{"formula": "rhombohedral InScO3", "sg": "R32", "xc": "GGA-PBEsol", "remark": "without LO-TO splitting", "highest zone-center phonon [cm-1]": 611}
{"formula": "cubic BaBiO3", "sg": "Fm-3m", "xc": "WC", "remark": "doubtful: it includes the strain energy of another functional's geometry", "energy relative to the C2/m structure [meV/atom]": 30.45}
{"formula": "monoclinic GaAlN2", "sg": "Cm", "case": "-1.2% (100) biaxial strain", "xc": "CHGNet 0.3.0 (machine-learned potential)", "volume [Å³/atom]": 11.0}
{"formula": "monoclinic ZrHfO4", "sg": "P21", "xc": "DFT-LDA", "mean distance from the Hf site to its 7 nearest neighbours [Å]": 2.118}